Compound; Symmetry; System; Method; Remark; Result; experiment
tetragonal cesium platinum chloride Cs2PtCl4; P4/mmm; Pt-site Ga, 1 in 4; r2SCAN+D3(BJ)-ATM; -; substitutional energy -0.29 eV; -
orthorhombic lanthanum platinum silicide LaPtSi2; Cmcm; -; HSE06; -; elastic-constant Debye temperature TD 355.8 K; -
MnHfAs2; P-3m1; -; optB88-vdW; -; "density of electronic states g(E) within roughly 0.4 eV on either side of the Fermi level 0.508 states/eV per atom; spin polarisation in the vicinity of the Fermi level -15.73 %; largest single-site spin moment (m_max) 3.175 μB"; -
Hf4SiC2; P21/m; Ge substituting for C, 1 in 8; LDA; doubtful: it includes the strain energy of another functional's geometry; substitutional energy 2.50 eV; -
tetragonal iron silicide FeSi2; P4/mmm; -; r²SCAN; -; "lattice parameter a 2.680 Å; lattice parameter c 5.107 Å"; a = 2.69, c = 5.08 Å (ferdisilicite, tetragonal)
orthorhombic bismuth aluminum oxide BiAlO3; Pnma; (100) surface, 8.1 Å film; HSE06; -; calculated band gap 3.59 eV; -
rhombohedral calcium titanium oxide CaTiO3; R-3; (10-11) surface, 13.1 Å film; HSE06; -; electron affinity 0.95 eV; -
Sr4HfTiO8; Cmmm; -; r²SCAN; doubtful; harmonic average of the effective mass of holes over crystal directions 1.549 m_0; -
monoclinic intermetallic Au5Cu7; C2/m; neutral Au-site vacancy (next to 2 Au and 10 Cu), 36-atom cell; PBEsol; -; density of electronic states g(E) within roughly 0.4 eV on either side of the Fermi level 0.313 states/eV per atom; -
Sc2BiS; R-3m; (11-20) surface, 3.8 Å film; PBEsol; -; density of electronic states g(E) within roughly 0.2 eV on either side of the Fermi level 0.703 states/eV per atom; -
tetragonal calcium iridium silicide CaIr2Si; I4_1/amd; neutral Si-site vacancy, 32-atom cell; PBEsol; -; density of electronic states g(E) within roughly 0.4 eV on either side of the Fermi level 0.566 states/eV per atom; -
intermetallic La3AuZn2; -; film with its surfaces parallel to the (110) planes, about 8 Å thick; r²SCAN; -; work function φ 3.09 eV; -
cubic manganese chromium selenide MnCr2Se4; Fd-3m; neutral antisite Cr on the Mn sublattice, 28-atom cell; r2SCAN+SOC; -; "total spin magnetic moment of the cell 43.01 μB; largest single-site spin moment (m_max) 4.320 μB; maximum absolute local orbital moment 0.018 μB"; -
trigonal Pb2SnSeTe2; P3m1; (11-20) surface, 6.7 Å film; HSE06; -; calculated band gap 0.94 eV; -
Cs2MnBr6; -; (111) film, about 12 Å thick (on the ordered crystal's own axes), with Tl for the outermost Cs; PBEsol; -; electron affinity 5.71 eV; -
tetragonal manganese silver sulfide MnAg3S4; I-42m; (100) surface, 5.6 Å film; PBEsol; -; work function φ 5.09 eV; -
trigonal ordered In0.75Ga0.25Se0.5S0.5; P3m1; In-site Sn (site 4 of 6), 1 in 18; r2SCAN+D3(BJ); -; substitutional energy 1.67 eV; -
tetragonal yttrium cobalt antimonide YCoSb2; P4/nmm; neutral Co-site vacancy, 32-atom cell; PBEsol; -; "mean radial displacement of the defect's first coordination shell (positive outward) -0.149 Å; maximum atomic displacement in the host lattice 0.161 Å"; -
monoclinic intermetallic Pt3Cu8; C2/m; neutral antisite Cu on the Pt sublattice (next to 11 Cu and 1 Pt), 33-atom cell, Pt-rich; r²SCAN; -; ΔEf 0.61 eV; -
Y2GaTe; R-3m; Sc substituting for Y, 1 in 14; HSE06; -; substitutional energy 0.45 eV; -
monoclinic B4NP2As; Cm; (010) surface, 4.6 Å film; HSE06; -; electron affinity 5.45 eV; -
NaMg2AlSeS3; Cm; -; HSE06; -; mixing enthalpy with respect to I-42m NaMg2AlS4 and I-42m NaMg2AlSe4 2.772 meV/atom; -
InGa3Se3S; -; sheet; PBEsol; -; ionization potential (IP) 5.94 eV; -
cubic rhodium copper silicide Rh2CuSi; Fm-3m; Rh-site Ru, 1 in 16; SG4; doubtful: it includes the strain energy of another functional's geometry; substitutional energy 0.72 eV; -